According to r²SCAN, tetragonal ordered CaGa3.5Al0.5 [P-4m2] has a plasma energy of 4.73 eV, an rms electron group velocity at EF of 9.04 ×10⁵ m/s, a product of electrical resistivity ρ and carrier mean free path λ of 21.7 ×10⁻¹⁶ Ω m², a ħω_p,min of 2.60 eV, a largest principal value of ωp of 5.49 eV and a ρλ product along the best axis of 16.7 ×10⁻¹⁶ Ω m². According to r²SCAN+rVV10, orthorhombic YCuTe2 [Pnma] has a closest Cu–Te contact distance of 2.55 Å and a closest Y–Te contact distance of 2.97 Å. At the r²SCAN level, monoclinic Hf4MoS [C2/m] shows a shear elastic modulus of 64.4 GPa, an elastic modulus of 166 GPa, a Poisson's ratio (μ) of 0.29, a density ρ of 11.7 g/cm^3, a bulk modulus of elasticity of 131 GPa and an AU of 0.17. According to r²SCAN, orthorhombic Ti6AlGe3 [Cmcm] has a theoretical energy gap of 0.0 eV. According to r²SCAN, monoclinic Zr2Cr2Si2C [C2/m] has a Fermi-level density of states of 0.42 per eV per atom. At the r²SCAN+rVV10 shifted to the HSE06 gap level, orthorhombic RbC2N2I3 [Pmmn] shows a n(0) of 1.95, an electronic dielectric constant of 3.79, an index of refraction at 589 nm of 2.02, a long-wavelength birefringence of 0.635, an optical anisotropy Δn (589 nm) of 0.738 and a V-number of 17. According to r²SCAN, monoclinic LiCuSnO4 [C2/m] has a valence-band separation Ev1 − Ev2 within the VBM spin channel of 0.01 eV. At the r²SCAN level, monoclinic MgNbF6 [C2/m] shows a principal EFG component Vzz at the Mg site of -0.34 ×10²¹ V/m², a quadrupole asymmetry parameter for magnesium of 0.17, a Mg NQCC (absolute value) of 1.63 MHz, a highest nuclear quadrupole resonance frequency of magnesium of 0.485 MHz, a principal EFG component Vzz at the Nb site of -12.5 ×10²¹ V/m² and a quadrupole asymmetry parameter for niobium of 0.82.